First-principles data

Compound, Space group, Theory, Result
Co2ZrSnH6, Amm2, PET-OMat-S (machine-learned potential), lowest optical phonon at the zone centre (negative if imaginary) 77.59 cm⁻¹
SnCdO₂, "P4mm, no. 99", PBE+D3(BJ), volume 17.0 Å³/atom